At the DD-PBE0 on HSE06 geometries level, a zinc atom occupying an aluminum lattice site paired with a zinc atom occupying an aluminum lattice site in 2H-AlN (net charge -1, electron spin 1/2, roughly Cs local symmetry) shows a net spin on all the Al atoms of 0.00 electrons, a net spin on all the N atoms of 0.92 electrons and a net spin on all the Zn atoms of 0.07 electrons.
According to DD-PBE0 on HSE06 geometries, F on O's site next to Hf on Al's site in α-Al2O3 [R-3c] (charge -1, spin 1/2, about C1 symmetry) has a net spin on all the Al atoms of 0.20 electrons, a net spin on all the F atoms of 0.07 electrons, a net spin on all the Hf atoms of 0.51 electrons and a net spin on all the O atoms of 0.22 electrons.